First-principles data

formula  case  method  remark  chemical shift ΔE_b of the nitrogen 1s binding energy relative to nitrogen bonded to 2 hydrogen atoms and to nitrogen in N2H4 vapour [eV]
α-cristobalite SiO2(101) with 4.9 single silanols per nm²  N atom (in C6H19HfN4; bonded to 2 H and N, and to Si of the surface) of the adsorbed product of the step O-Hf(NEtMe)3* + N2H4 → O-Hf(NEtMe)2(NHNH2)* + HNEtMe (earlier: Hf(NEtMe)4 binds at O-H and loses NEtMe as HNEtMe), coverage 0.61 per nm²  HSE06 ΔSCF on r2SCAN+rVV10 geometries  not checked against measurements; the product may have lower forms  0.69